Relaxed structures from a DFT study of these cases:
- H2 adsorbed on amorphous TiO2 with 4.1 OH per nm², carrying the product of O-H* + Ru(cymene)(chd) → O-Ru(cymene)(chd·H)*
- the reaction Ru(cymene)(chd·H)* + H2 → RuH(cymene)* + chd·H2 on amorphous TiO2 with 4.1 OH per nm², carrying the product of O-H* + Ru(cymene)(chd) → O-Ru(cymene)(chd·H)*
- the reaction Ru(cymene)(chd·H)* + H2 → RuH(cymene)(chd·H)* + H* (with that H on an atom that held the fragment, and then RuC16H24 leaves to the gas) on amorphous TiO2 with 4.1 OH per nm², carrying the product of O-H* + Ru(cymene)(chd) → O-Ru(cymene)(chd·H)*
- the reaction Ru(cymene)(chd·H)* + H2 → Ru(chd·H)(H2)* + cymene (with the co-reactant's H-H bond parted) on amorphous TiO2 with 4.1 OH per nm², carrying the product of O-H* + Ru(cymene)(chd) → O-Ru(cymene)(chd·H)*

They can include metastable forms and reference structures, such as a clean host or a free molecule. Learned potentials proposed many of the starting structures, and made any amorphous part.

A slab (C16H28O75RuTi36), relaxed in r2SCAN+rVV10 with the first 47 atoms held:
156
Lattice="13 0 0 -6.5 11.2583 0 0 0 30" pbc="T T F"
O 7.145 3.862 6
O -3.152 5.491 6.403
O 4.19 3.112 6.476
O 3.922 0.177 6.751
Ti 8.773 4.061 6.781
O -2.293 8.465 6.923
O 9.6 2.466 7.042
Ti 5.65 3.967 7.07
Ti -2.344 6.75 7.476
Ti 3.905 1.723 7.724
O 5.365 5.664 7.66
Ti -2.189 10.043 7.885
O -0.652 6.258 7.987
Ti 9.406 1.253 8.396
O 8.118 4.448 8.43
O 4.618 8.38 8.356
O 4.009 11.092 8.418
O 5.609 2.754 8.466
O 7.615 0.843 8.588
O 2.293 1.978 8.579
O -0.467 9.516 8.633
O -3.709 9.711 8.83
Ti 5.281 6.845 9.042
O 4.681 0.531 9.054
O -3.212 6.684 9.059
O 7.301 7.459 9.077
O 1.489 4.777 9.332
O 6.505 10.214 9.358
Ti 4.756 9.804 9.48
Ti 6.247 1.338 9.596
Ti 8.244 5.801 9.605
Ti 0.102 5.889 9.558
Ti -5.104 9.102 9.731
O 9.808 2.031 9.946
O 3.756 6.204 9.909
Ti 1.299 1.832 10.098
Ti 0.307 9.35 10.187
O 2.165 9.78 10.227
O -0.526 1.768 10.281
O 6.402 5.481 10.282
O 0.693 7.411 10.531
Ti 2.87 4.807 10.566
O -1.097 5.112 10.661
O 4.293 3.589 10.766
O 5.373 8.192 10.752
O -0.17 11.157 10.923
O 1.778 0.325 10.963
O 6.787 2.582 11.073
Ti 10.986 1.415 11.192
O 8.903 5.039 11.155
O 1.807 3.079 11.346
O -1.369 8.974 11.321
O 4.393 10.72 11.265
Ti 5.807 4.261 11.447
O -4.424 8.721 11.433
Ti -2.45 4.943 11.833
Ti 2.669 10.115 11.957
O 10.709 3.047 12.148
O 1.963 5.511 12.105
O 8.795 0.713 12.164
Ti 1.508 7.298 12.304
Ti -2.864 8.566 12.307
O 4.677 5.598 12.36
Ti 5.068 7.512 12.359
O 3.135 8.131 12.361
O 0.949 9.345 12.436
O -2.43 6.762 12.518
Ti 2.159 0.103 12.733
Ti 7.469 1.829 12.661
Ti -0.743 10.39 12.683
O -2.721 10.569 12.74
O 6.797 6.971 12.995
O 11.939 1.179 13.083
Ti 1.895 3.412 13.215
O 6.326 3.925 13.329
O 5.496 9.001 13.428
O 6.261 0.764 13.457
O 2.219 1.664 13.594
O -5.554 10.356 13.642
O -2.184 4.742 13.78
O 0.494 6.919 13.846
Ti -1.436 2.994 13.874
Ti 5.431 10.812 13.928
O 0.287 3.652 13.967
H 0.235 5.99 13.96
Ti 7.339 8.362 13.974
O 3.521 10.482 14.029
O 8.379 2.617 14.111
O -3.753 8.187 14.052
O -1.081 9.314 14.112
O 3.265 4.06 14.239
Ti 4.79 4.988 14.186
Ti -2.887 6.424 14.42
O 4.383 6.732 14.658
H 7.114 0.345 14.954
Ti 7.498 4.175 15.044
O 8.559 5.608 15.029
H 4.148 1.231 15.381
O 10.784 2.414 15.367
O 1.506 8.815 15.449
O -1.633 6.835 15.548
Ti -0.337 8.298 15.453
O 7.886 0.321 15.552
O 5.897 4.732 15.687
O 6.763 8.13 15.671
Ti 2.745 10.035 15.658
O 5.821 11.152 15.673
Ti 9.054 1.87 15.775
H -3.148 10.457 15.849
Ti 5.056 7.578 16.139
H 6.32 10.466 16.141
H 1.79 1.799 16.235
H 4.937 2.546 16.24
C 4.576 1.521 16.342
O 8.153 3.192 16.527
H -3.828 8.181 16.478
O 4.07 9.024 16.477
H 5.426 0.869 16.562
O 9.842 0.381 16.829
H 10.815 0.38 16.838
H 2.522 3.276 16.872
O -0.816 9.023 16.915
C -3.44 10.276 16.878
C 2.274 2.239 17.11
C -3.81 8.943 17.24
C 3.544 1.456 17.465
H 5.409 5.669 17.464
O 5.068 6.56 17.64
H 0.944 10.151 17.678
C 3.179 0.042 17.829
H 1.557 2.234 17.934
H 0.181 7.271 18.143
H 8.8 6.485 18.18
H 3.987 1.907 18.362
Ru -2.036 9.541 18.462
H 2.325 8.344 18.58
C -4.102 8.587 18.565
C 1.036 10.079 18.764
H 7.352 7.168 18.919
C 8.446 7.208 18.916
H 1.798 10.807 19.059
C 0.357 7.637 19.157
C 1.48 8.677 19.188
C -3.507 10.915 19.194
C -0.274 10.464 19.417
C -3.906 9.594 19.552
H 6.095 0.26 19.651
H 0.665 6.762 19.74
C -0.916 8.184 19.768
H 8.799 6.912 19.904
H 3.166 0.39 19.974
H 1.84 8.743 20.22
H -1.549 7.463 20.281
C -0.931 9.523 20.256
H -4.024 9.34 20.599
H -1.537 9.827 21.103

A slab (C16H30O75RuTi36), relaxed in r2SCAN+rVV10 with the first 47 atoms held:
158
Lattice="13 0 0 -6.5 11.2583 0 0 0 30" pbc="T T F"
O 7.145 3.862 6
O -3.152 5.491 6.403
O 4.19 3.112 6.476
O 3.922 0.177 6.751
Ti 8.773 4.061 6.781
O -2.293 8.465 6.923
O 9.6 2.466 7.042
Ti 5.65 3.967 7.07
Ti -2.344 6.75 7.476
Ti 3.905 1.723 7.724
O 5.365 5.664 7.66
Ti -2.189 10.043 7.885
O -0.652 6.258 7.987
Ti 9.406 1.253 8.396
O 8.118 4.448 8.43
O 4.618 8.38 8.356
O 4.009 11.092 8.418
O 5.609 2.754 8.466
O 7.615 0.843 8.588
O 2.293 1.978 8.579
O -0.467 9.516 8.633
O -3.709 9.711 8.83
Ti 5.281 6.845 9.042
O 4.681 0.531 9.054
O -3.212 6.684 9.059
O 7.301 7.459 9.077
O 1.489 4.777 9.332
O 6.505 10.214 9.358
Ti 4.756 9.804 9.48
Ti 6.247 1.338 9.596
Ti 8.244 5.801 9.605
Ti 0.102 5.889 9.558
Ti -5.104 9.102 9.731
O 9.808 2.031 9.946
O 3.756 6.204 9.909
Ti 1.299 1.832 10.098
Ti 0.307 9.35 10.187
O 2.165 9.78 10.227
O -0.526 1.768 10.281
O 6.402 5.481 10.282
O 0.693 7.411 10.531
Ti 2.87 4.807 10.566
O -1.097 5.112 10.661
O 4.293 3.589 10.766
O 5.373 8.192 10.752
O -0.17 11.157 10.923
O 1.778 0.325 10.963
O 6.788 2.583 11.07
Ti 10.986 1.417 11.193
O 8.904 5.042 11.157
O 1.808 3.079 11.346
O -1.37 8.977 11.318
O 4.394 10.719 11.267
Ti 5.807 4.26 11.447
O -4.418 8.72 11.433
Ti -2.449 4.948 11.836
Ti 2.669 10.12 11.959
O 10.712 3.05 12.145
O 1.96 5.509 12.107
O 8.8 0.717 12.162
Ti 1.503 7.299 12.308
Ti -2.86 8.57 12.316
O 4.674 5.593 12.366
Ti 5.062 7.507 12.354
O 3.134 8.127 12.363
O 0.949 9.347 12.438
O -2.427 6.764 12.526
Ti 2.156 0.109 12.733
Ti 7.474 1.838 12.661
Ti -0.743 10.391 12.673
O -2.723 10.579 12.736
O 6.792 6.968 12.994
O 11.929 1.178 13.086
Ti 1.889 3.418 13.214
O 6.329 3.917 13.326
O 6.273 0.762 13.446
O 5.491 8.998 13.422
O 2.207 1.67 13.595
O -5.56 10.355 13.634
O -2.198 4.74 13.786
Ti -1.441 2.994 13.874
O 0.497 6.935 13.854
Ti 5.423 10.806 13.923
O 0.279 3.658 13.962
H 0.24 6.007 13.979
Ti 7.332 8.361 13.97
O 3.511 10.471 14.027
O 8.387 2.621 14.113
O -3.76 8.184 14.055
O -1.103 9.3 14.092
O 3.258 4.057 14.249
Ti 4.786 4.981 14.195
Ti -2.894 6.425 14.426
O 4.381 6.719 14.675
H 7.113 0.358 14.951
Ti 7.495 4.17 15.046
O 8.547 5.611 15.034
H 4.599 0.403 15.417
O 10.791 2.41 15.372
O 7.89 0.332 15.542
H 4.668 2.163 15.482
Ti -0.375 8.325 15.473
O 1.468 8.835 15.496
O -1.641 6.839 15.557
O 5.889 4.7 15.691
O 6.75 8.135 15.665
Ti 2.735 10.033 15.662
H -3.359 10.106 15.705
O 5.815 11.135 15.67
Ti 9.061 1.87 15.775
C 4.557 1.262 16.087
H 2.435 1.473 16.135
H 6.314 10.443 16.13
Ti 5.053 7.574 16.151
O 8.159 3.19 16.531
O 4.053 9.014 16.478
H -3.917 7.919 16.682
O 9.84 0.372 16.828
H 10.813 0.363 16.839
H 5.4 1.187 16.78
C -3.621 10.07 16.757
C 3.241 1.317 16.864
O -0.9 9.084 16.903
H 3.405 3.42 17.267
C -3.912 8.792 17.317
H 5.436 5.673 17.515
C -3.548 11.245 17.526
H 0.795 10.354 17.621
O 5.092 6.568 17.658
C 3.24 2.497 17.826
H 0.171 7.489 18.269
H 2.292 2.594 18.36
Ru -2.165 9.65 18.409
H 6.705 3.856 18.502
H 4.046 2.411 18.559
H 8.866 6.502 18.676
C -4.178 8.641 18.687
H 2.252 8.688 18.667
C 0.874 10.365 18.709
C -3.69 11.066 18.938
H 1.596 11.149 18.958
H 6.32 4.131 19.077
H 7.344 7.206 19.219
C 1.381 9.021 19.238
C 8.433 7.317 19.257
C 0.311 7.927 19.261
C -0.46 10.73 19.321
H 5.859 0.531 19.484
C -4.038 9.801 19.497
H 2.943 0.651 19.603
C -0.998 8.449 19.816
H 0.652 7.109 19.905
C -1.084 9.817 20.212
H 8.747 7.219 20.297
H 1.717 9.176 20.269
H -1.601 7.735 20.371
H -4.148 9.71 20.573
H -1.716 10.146 21.03

A slab (C16H28O75RuTi36), relaxed in r2SCAN+rVV10 with the first 47 atoms held:
156
Lattice="13 0 0 -6.5 11.2583 0 0 0 30" pbc="T T F"
O 7.145 3.862 6
O -3.152 5.491 6.403
O 4.19 3.112 6.476
O 3.922 0.177 6.751
Ti 8.773 4.061 6.781
O -2.293 8.465 6.923
O 9.6 2.466 7.042
Ti 5.65 3.967 7.07
Ti -2.344 6.75 7.476
Ti 3.905 1.723 7.724
O 5.365 5.664 7.66
Ti -2.189 10.043 7.885
O -0.652 6.258 7.987
Ti 9.406 1.253 8.396
O 8.118 4.448 8.43
O 4.618 8.38 8.356
O 4.009 11.092 8.418
O 5.609 2.754 8.466
O 7.615 0.843 8.588
O 2.293 1.978 8.579
O -0.467 9.516 8.633
O -3.709 9.711 8.83
Ti 5.281 6.845 9.042
O 4.681 0.531 9.054
O -3.212 6.684 9.059
O 7.301 7.459 9.077
O 1.489 4.777 9.332
O 6.505 10.214 9.358
Ti 4.756 9.804 9.48
Ti 6.247 1.338 9.596
Ti 8.244 5.801 9.605
Ti 0.102 5.889 9.558
Ti -5.104 9.102 9.731
O 9.808 2.031 9.946
O 3.756 6.204 9.909
Ti 1.299 1.832 10.098
Ti 0.307 9.35 10.187
O 2.165 9.78 10.227
O -0.526 1.768 10.281
O 6.402 5.481 10.282
O 0.693 7.411 10.531
Ti 2.87 4.807 10.566
O -1.097 5.112 10.661
O 4.293 3.589 10.766
O 5.373 8.192 10.752
O -0.17 11.157 10.923
O 1.778 0.325 10.963
O 6.786 2.579 11.073
Ti 10.987 1.417 11.192
O 8.902 5.038 11.155
O 1.807 3.079 11.346
O -1.374 8.978 11.313
O 4.392 10.72 11.268
Ti 5.807 4.26 11.446
O -4.414 8.729 11.434
Ti -2.451 4.945 11.833
Ti 2.667 10.12 11.958
O 10.71 3.047 12.145
O 1.963 5.511 12.103
O 8.79 0.715 12.164
Ti 1.506 7.298 12.304
Ti -2.856 8.571 12.319
O 4.678 5.595 12.363
Ti 5.065 7.509 12.357
O 3.134 8.129 12.362
O 0.946 9.345 12.435
O -2.432 6.763 12.52
Ti 2.154 0.103 12.732
Ti 7.464 1.833 12.667
Ti -0.746 10.392 12.674
O -2.721 10.586 12.736
O 6.795 6.972 12.994
O 11.936 1.179 13.084
Ti 1.889 3.412 13.213
O 6.328 3.916 13.327
O 5.487 8.997 13.431
O 6.262 0.759 13.462
O 2.201 1.664 13.594
O -5.561 10.353 13.639
O -2.201 4.737 13.78
O 0.494 6.911 13.847
Ti -1.44 2.993 13.873
Ti 5.425 10.809 13.925
O 0.279 3.662 13.961
H 0.237 5.981 13.959
Ti 7.333 8.362 13.976
O 3.513 10.483 14.027
O 8.38 2.613 14.116
O -3.761 8.184 14.056
O -1.114 9.278 14.075
O 3.263 4.053 14.237
Ti 4.787 4.98 14.188
Ti -2.896 6.42 14.42
O 4.379 6.721 14.665
H 7.112 0.35 14.96
Ti 7.497 4.169 15.049
O 8.547 5.609 15.033
H 4.119 1.167 15.375
O 10.787 2.411 15.369
Ti -0.352 8.293 15.432
O 1.486 8.826 15.431
O -1.638 6.823 15.546
O 7.882 0.325 15.56
O 5.89 4.711 15.689
O 6.754 8.131 15.673
Ti 2.734 10.034 15.654
O 5.814 11.142 15.671
Ti 9.058 1.869 15.78
H -3.192 10.41 15.859
Ti 5.048 7.577 16.141
H 6.318 10.456 16.135
H 1.767 1.753 16.226
H 4.904 2.499 16.212
C 4.549 1.474 16.331
O 8.16 3.193 16.532
H -3.861 8.136 16.508
O 4.049 9.016 16.476
H 5.402 0.829 16.557
O 9.842 0.376 16.829
H 10.815 0.37 16.836
H 2.492 3.233 16.864
O -0.837 9.024 16.891
C -3.471 10.234 16.892
C 2.248 2.195 17.102
C -3.83 8.902 17.265
C 3.521 1.417 17.458
H 5.407 5.663 17.456
O 5.067 6.554 17.638
H 0.935 10.123 17.659
C 3.162 0.006 17.836
H 1.53 2.187 17.925
H 0.159 7.237 18.083
H 8.823 6.447 18.234
H 3.967 1.877 18.349
H 2.315 8.293 18.52
Ru -2.043 9.507 18.46
C -4.103 8.553 18.596
C 1.036 10.031 18.743
H 7.365 7.121 18.958
C 8.458 7.174 18.96
H 1.804 10.751 19.045
C 0.348 7.586 19.102
C 1.476 8.62 19.14
C -3.506 10.885 19.206
C -0.267 10.412 19.413
C -3.905 9.568 19.575
H 6.109 0.205 19.662
H 0.658 6.7 19.666
C -0.917 8.129 19.733
H 3.173 0.365 19.981
H 8.809 6.892 19.953
H -1.548 7.403 20.24
H 1.844 8.667 20.171
C -0.92 9.461 20.243
H -4.013 9.32 20.625
H -1.518 9.753 21.1

A slab (C16H28O75RuTi36), relaxed in r2SCAN+rVV10 with the first 47 atoms held:
156
Lattice="13 0 0 -6.5 11.2583 0 0 0 30" pbc="T T F"
O 7.145 3.862 6
O -3.152 5.491 6.403
O 4.19 3.112 6.476
O 3.922 0.177 6.751
Ti 8.773 4.061 6.781
O -2.293 8.465 6.923
O 9.6 2.466 7.042
Ti 5.65 3.967 7.07
Ti -2.344 6.75 7.476
Ti 3.905 1.723 7.724
O 5.365 5.664 7.66
Ti -2.189 10.043 7.885
O -0.652 6.258 7.987
Ti 9.406 1.253 8.396
O 8.118 4.448 8.43
O 4.618 8.38 8.356
O 4.009 11.092 8.418
O 5.609 2.754 8.466
O 7.615 0.843 8.588
O 2.293 1.978 8.579
O -0.467 9.516 8.633
O -3.709 9.711 8.83
Ti 5.281 6.845 9.042
O 4.681 0.531 9.054
O -3.212 6.684 9.059
O 7.301 7.459 9.077
O 1.489 4.777 9.332
O 6.505 10.214 9.358
Ti 4.756 9.804 9.48
Ti 6.247 1.338 9.596
Ti 8.244 5.801 9.605
Ti 0.102 5.889 9.558
Ti -5.104 9.102 9.731
O 9.808 2.031 9.946
O 3.756 6.204 9.909
Ti 1.299 1.832 10.098
Ti 0.307 9.35 10.187
O 2.165 9.78 10.227
O -0.526 1.768 10.281
O 6.402 5.481 10.282
O 0.693 7.411 10.531
Ti 2.87 4.807 10.566
O -1.097 5.112 10.661
O 4.293 3.589 10.766
O 5.373 8.192 10.752
O -0.17 11.157 10.923
O 1.778 0.325 10.963
O 6.784 2.579 11.074
Ti 10.987 1.417 11.192
O 8.901 5.038 11.155
O 1.808 3.079 11.345
O -1.376 8.98 11.308
O 4.392 10.72 11.269
Ti 5.807 4.26 11.446
O -4.409 8.733 11.434
Ti -2.452 4.946 11.832
Ti 2.668 10.119 11.958
O 10.71 3.048 12.143
O 1.962 5.511 12.103
O 8.789 0.714 12.164
Ti 1.504 7.297 12.305
Ti -2.852 8.573 12.323
O 4.676 5.595 12.362
Ti 5.064 7.508 12.356
O 3.131 8.128 12.362
O 0.945 9.345 12.435
O -2.433 6.763 12.521
Ti 2.152 0.104 12.731
Ti 7.465 1.831 12.667
Ti -0.747 10.392 12.67
O -2.72 10.594 12.735
O 6.793 6.972 12.994
O 11.933 1.18 13.085
Ti 1.886 3.413 13.213
O 6.325 3.916 13.328
O 5.484 8.998 13.429
O 6.263 0.754 13.463
O 2.193 1.665 13.596
O -5.563 10.353 13.638
O -2.207 4.737 13.779
O 0.493 6.904 13.847
Ti -1.442 2.994 13.872
Ti 5.423 10.809 13.924
O 0.275 3.667 13.959
H 0.24 5.973 13.96
Ti 7.33 8.363 13.975
O 3.511 10.483 14.026
O 8.378 2.614 14.115
O -3.767 8.182 14.059
O -1.129 9.256 14.057
O 3.26 4.054 14.235
Ti 4.785 4.982 14.188
Ti -2.901 6.419 14.421
O 4.377 6.722 14.664
H 7.111 0.354 14.955
Ti 7.493 4.168 15.049
O 8.543 5.606 15.035
H 4.108 1.255 15.354
O 10.784 2.414 15.368
Ti -0.361 8.289 15.425
O 1.477 8.83 15.421
O -1.643 6.818 15.548
O 7.88 0.327 15.557
O 5.888 4.715 15.689
O 6.748 8.135 15.672
Ti 2.728 10.034 15.651
O 5.813 11.14 15.671
Ti 9.057 1.869 15.779
H -3.186 10.471 15.833
Ti 5.044 7.578 16.141
H 6.318 10.454 16.133
H 1.754 1.806 16.23
H 4.921 2.55 16.221
C 4.546 1.531 16.316
H 5.388 0.866 16.525
O 8.153 3.189 16.532
H -3.854 8.195 16.469
O 4.039 9.014 16.476
O 9.841 0.377 16.825
H 10.814 0.369 16.83
H 2.494 3.287 16.849
O -0.848 9.027 16.879
C -3.47 10.291 16.864
C 2.248 2.252 17.096
C -3.833 8.957 17.23
C 3.52 1.47 17.444
H 5.415 5.668 17.458
O 5.071 6.557 17.639
H 0.924 10.139 17.623
C 3.156 0.057 17.814
H 1.541 2.252 17.929
H 0.144 7.266 18.124
H 8.766 6.503 18.158
H 3.967 1.923 18.337
Ru -2.051 9.558 18.437
H 2.3 8.331 18.528
C -4.111 8.601 18.556
C 1.027 10.078 18.708
C 8.446 7.221 18.913
H 7.354 7.184 18.964
H 1.796 10.805 18.988
C 0.333 7.645 19.132
C 1.464 8.677 19.141
C -3.52 10.931 19.18
C -0.276 10.481 19.366
C -3.913 9.61 19.541
H 6.104 0.28 19.588
H 0.641 6.778 19.726
C -0.93 8.209 19.746
H 8.839 6.915 19.884
H 3.154 0.407 19.96
H 1.835 8.75 20.169
C -0.931 9.552 20.221
H -1.566 7.498 20.269
H -4.022 9.356 20.59
H -1.529 9.868 21.07

A slab (C10H20O75RuTi36), relaxed in r2SCAN+rVV10 with the first 47 atoms held:
142
Lattice="13 0 0 -6.5 11.2583 0 0 0 30" pbc="T T F"
O 7.145 3.862 6
O -3.152 5.491 6.403
O 4.19 3.112 6.476
O 3.922 0.177 6.751
Ti 8.773 4.061 6.781
O -2.293 8.465 6.923
O 9.6 2.466 7.042
Ti 5.65 3.967 7.07
Ti -2.344 6.75 7.476
Ti 3.905 1.723 7.724
O 5.365 5.664 7.66
Ti -2.189 10.043 7.885
O -0.652 6.258 7.987
Ti 9.406 1.253 8.396
O 8.118 4.448 8.43
O 4.618 8.38 8.356
O 4.009 11.092 8.418
O 5.609 2.754 8.466
O 7.615 0.843 8.588
O 2.293 1.978 8.579
O -0.467 9.516 8.633
O -3.709 9.711 8.83
Ti 5.281 6.845 9.042
O 4.681 0.531 9.054
O -3.212 6.684 9.059
O 7.301 7.459 9.077
O 1.489 4.777 9.332
O 6.505 10.214 9.358
Ti 4.756 9.804 9.48
Ti 6.247 1.338 9.596
Ti 8.244 5.801 9.605
Ti 0.102 5.889 9.558
Ti -5.104 9.102 9.731
O 9.808 2.031 9.946
O 3.756 6.204 9.909
Ti 1.299 1.832 10.098
Ti 0.307 9.35 10.187
O 2.165 9.78 10.227
O -0.526 1.768 10.281
O 6.402 5.481 10.282
O 0.693 7.411 10.531
Ti 2.87 4.807 10.566
O -1.097 5.112 10.661
O 4.293 3.589 10.766
O 5.373 8.192 10.752
O -0.17 11.157 10.923
O 1.778 0.325 10.963
O 6.783 2.573 11.074
Ti 10.988 1.422 11.195
O 8.905 5.041 11.156
O 1.805 3.083 11.341
O -1.386 8.982 11.285
O 4.387 10.725 11.268
Ti 5.808 4.258 11.445
O -4.399 8.748 11.44
Ti -2.452 4.953 11.839
Ti 2.666 10.122 11.959
O 10.708 3.054 12.148
O 1.961 5.511 12.101
O 8.778 0.717 12.165
Ti 1.503 7.297 12.303
Ti -2.837 8.579 12.335
O 4.681 5.59 12.364
Ti 5.065 7.506 12.356
O 3.128 8.129 12.364
O 0.938 9.349 12.426
O -2.442 6.765 12.537
Ti -0.749 10.409 12.645
Ti 2.15 0.102 12.729
Ti 7.459 1.837 12.676
O -2.71 10.614 12.728
O 6.794 6.979 12.988
O 11.923 1.181 13.092
Ti 1.873 3.415 13.209
O 6.335 3.905 13.32
O 5.478 9.002 13.423
O 6.26 0.748 13.467
O 2.173 1.667 13.584
O -5.565 10.358 13.645
O -2.227 4.739 13.795
O 0.483 6.892 13.839
Ti -1.456 2.998 13.882
Ti 5.412 10.807 13.928
O 0.262 3.673 13.955
H 0.233 5.96 13.95
Ti 7.33 8.369 13.973
O -1.157 9.193 13.984
O 3.496 10.483 14.024
O 8.377 2.6 14.131
O -3.775 8.185 14.074
O 3.253 4.05 14.228
Ti 4.786 4.965 14.189
Ti -2.92 6.429 14.441
O 4.393 6.705 14.668
H 7.096 0.348 14.981
O 8.526 5.609 15.045
Ti 7.494 4.152 15.061
H 3.945 0.574 15.384
O 10.781 2.399 15.378
Ti -0.383 8.296 15.373
O 1.448 8.833 15.377
O 7.864 0.319 15.581
O -1.646 6.833 15.562
Ti 2.707 10.025 15.644
H 4.525 2.197 15.73
O 5.873 4.653 15.689
O 6.737 8.152 15.667
O 5.793 11.117 15.678
Ti 9.056 1.854 15.8
Ti 5.039 7.574 16.145
H -4.11 10.348 16.109
H 6.255 10.404 16.146
C 4.354 1.213 16.169
H 1.56 1.476 16.205
H 5.312 0.793 16.483
O 8.166 3.188 16.543
O 4.009 8.996 16.466
H 2.304 3.03 16.586
O 9.818 0.352 16.84
O -0.88 9.141 16.796
H 10.789 0.339 16.873
C 2.092 2.034 16.979
H -4.393 8.095 17.071
C -3.967 10.194 17.173
C 3.403 1.335 17.36
H 5.437 5.649 17.45
O 5.099 6.541 17.625
C -4.113 8.924 17.709
H 1.43 2.135 17.842
C -3.411 11.251 17.977
H 3.903 1.932 18.13
Ru -2.034 9.677 18.273
H -3.435 6.558 18.812
C -3.726 8.664 19.068
H -0.73 9.905 19.205
C -3.263 11.046 19.385
C -3.754 7.261 19.582
H 8.223 6.997 19.868
C -3.422 9.759 19.931
H 3.619 0.595 19.997
H -3.112 7.145 20.455
H -3.163 9.568 20.964

A slab (C16H30O75RuTi36), relaxed in r2SCAN+rVV10 with the first 47 atoms held:
158
Lattice="13 0 0 -6.5 11.2583 0 0 0 30" pbc="T T F"
O 7.145 3.862 6
O -3.152 5.491 6.403
O 4.19 3.112 6.476
O 3.922 0.177 6.751
Ti 8.773 4.061 6.781
O -2.293 8.465 6.923
O 9.6 2.466 7.042
Ti 5.65 3.967 7.07
Ti -2.344 6.75 7.476
Ti 3.905 1.723 7.724
O 5.365 5.664 7.66
Ti -2.189 10.043 7.885
O -0.652 6.258 7.987
Ti 9.406 1.253 8.396
O 8.118 4.448 8.43
O 4.618 8.38 8.356
O 4.009 11.092 8.418
O 5.609 2.754 8.466
O 7.615 0.843 8.588
O 2.293 1.978 8.579
O -0.467 9.516 8.633
O -3.709 9.711 8.83
Ti 5.281 6.845 9.042
O 4.681 0.531 9.054
O -3.212 6.684 9.059
O 7.301 7.459 9.077
O 1.489 4.777 9.332
O 6.505 10.214 9.358
Ti 4.756 9.804 9.48
Ti 6.247 1.338 9.596
Ti 8.244 5.801 9.605
Ti 0.102 5.889 9.558
Ti -5.104 9.102 9.731
O 9.808 2.031 9.946
O 3.756 6.204 9.909
Ti 1.299 1.832 10.098
Ti 0.307 9.35 10.187
O 2.165 9.78 10.227
O -0.526 1.768 10.281
O 6.402 5.481 10.282
O 0.693 7.411 10.531
Ti 2.87 4.807 10.566
O -1.097 5.112 10.661
O 4.293 3.589 10.766
O 5.373 8.192 10.752
O -0.17 11.157 10.923
O 1.778 0.325 10.963
O 6.785 2.578 11.074
Ti 10.987 1.417 11.193
O 8.901 5.039 11.156
O 1.808 3.079 11.346
O -1.377 8.981 11.304
O 4.392 10.72 11.269
Ti 5.807 4.259 11.445
O -4.409 8.734 11.435
Ti -2.452 4.947 11.833
Ti 2.667 10.119 11.958
O 10.711 3.048 12.144
O 1.962 5.511 12.102
O 8.788 0.715 12.163
Ti 1.504 7.297 12.305
Ti -2.85 8.574 12.324
O 4.675 5.594 12.361
Ti 5.061 7.508 12.356
O 3.131 8.129 12.361
O 0.944 9.346 12.435
O -2.431 6.764 12.521
Ti 2.149 0.101 12.732
Ti 7.463 1.831 12.667
Ti -0.748 10.393 12.668
O -2.721 10.596 12.734
O 6.79 6.969 12.994
O 11.933 1.179 13.086
Ti 1.885 3.409 13.214
O 6.326 3.915 13.327
O 5.483 8.995 13.431
O 6.263 0.753 13.464
O 2.191 1.661 13.597
O -5.564 10.349 13.64
O -2.204 4.738 13.78
O 0.494 6.906 13.848
Ti -1.443 2.994 13.874
Ti 5.423 10.807 13.924
O 0.275 3.664 13.961
H 0.241 5.976 13.961
Ti 7.328 8.357 13.978
O -1.136 9.249 14.046
O 3.509 10.483 14.024
O 8.379 2.613 14.115
O -3.769 8.18 14.058
O 3.261 4.048 14.236
Ti 4.783 4.981 14.186
Ti -2.898 6.421 14.421
O 4.367 6.719 14.662
H 7.109 0.355 14.957
Ti 7.492 4.171 15.045
O 8.547 5.607 15.034
H 4.116 1.229 15.379
O 10.783 2.414 15.37
Ti -0.363 8.295 15.421
O 1.475 8.832 15.42
O -1.641 6.821 15.55
O 7.878 0.328 15.559
Ti 2.728 10.034 15.65
O 5.891 4.724 15.685
O 6.744 8.123 15.674
O 5.809 11.137 15.671
Ti 9.055 1.87 15.779
H -3.196 10.457 15.847
Ti 5.038 7.569 16.141
H 6.308 10.449 16.136
H 1.765 1.802 16.24
H 4.913 2.538 16.24
C 4.548 1.515 16.341
O 8.146 3.189 16.532
H -3.869 8.179 16.477
O 4.04 9.011 16.469
H 5.396 0.859 16.556
O 9.839 0.376 16.825
H 10.812 0.369 16.83
H 2.502 3.274 16.882
O -0.854 9.043 16.869
C -3.478 10.273 16.878
C 2.251 2.238 17.116
C -3.842 8.938 17.24
C 3.52 1.45 17.466
H 5.39 5.67 17.513
H 0.916 10.147 17.639
O 5.043 6.565 17.65
C 3.154 0.037 17.831
H 1.535 2.231 17.941
H 0.155 7.262 18.063
H 8.783 6.478 18.179
H 3.967 1.899 18.361
H 6.373 3.669 18.36
Ru -2.056 9.532 18.441
H 2.306 8.324 18.502
C -4.118 8.579 18.567
C 1.021 10.058 18.724
H 5.932 3.882 18.922
H 7.342 7.156 18.935
C 8.436 7.199 18.92
H 1.787 10.782 19.02
C 0.341 7.612 19.082
C 1.466 8.649 19.121
C -3.519 10.905 19.197
C -0.282 10.436 19.396
H 6.093 0.228 19.649
H 0.653 6.727 19.647
C -3.918 9.586 19.554
C -0.926 8.151 19.712
H 8.8 6.901 19.904
H 3.159 0.378 19.979
H -1.556 7.422 20.216
H 1.833 8.697 20.152
C -0.933 9.481 20.224
H -4.028 9.329 20.602
H -1.531 9.77 21.082
